cesium praseodymium mercury telluride CsPrHgTe<sub>3</sub> (Cmcm) by HSE06 (remark: 4f levels left out) → calculated bandgap energy 1.70 eV
lanthanum scandium selenide LaSc<sub>3</sub>Se<sub>6</sub> (P2<sub>1</sub>/m) by HSE06 → calculated bandgap energy 1.05 eV
scandium tantalum oxide ScTaO<sub>4</sub> (C2/m) by HSE06 → calculated bandgap energy 5.24 eV
Ba<sub>3</sub>SeO<sub>6</sub> (R-3), start: r²SCAN by GW (G₀W₀@r2SCAN) → calculated bandgap energy 5.27 eV
potassium osmium oxide KOs<sub>2</sub>O<sub>6</sub> (P-1) by r2SCAN+rVV10 → calculated bandgap energy 0.00 eV; vs experimental value: KOs2O6 (β-pyrochlore, Fd-3m): band gap = 0 eV (a metal, no gap)
Pd<sub>2</sub>P<sub>2</sub>O<sub>7</sub> (C2/c) by HSE06 → calculated bandgap energy 2.87 eV
SbB<sub>15</sub>Se<sub>16</sub> (Cm), start: r²SCAN by GW (G₀W₀@r2SCAN) → calculated bandgap energy 1.55 eV
cadmium manganese aluminum selenide CdMnAl<sub>4</sub>Se<sub>8</sub> (P-4) by HSE06 → calculated bandgap energy 3.14 eV
Ga<sub>3</sub>N<sub>20</sub>O<sub>56</sub>As (I-4) by HSE06+D3 → calculated bandgap energy 3.35 eV
Pb2ZrS4 (Pbam) by HSE06 → calculated bandgap energy 1.55 eV
LaSnO (Cmcm) by r2SCAN → calculated bandgap energy 0.00 eV
Sc<sub>4</sub>PS<sub>2</sub> (Cmcm) by r2SCAN+rVV10 → calculated bandgap energy 0.00 eV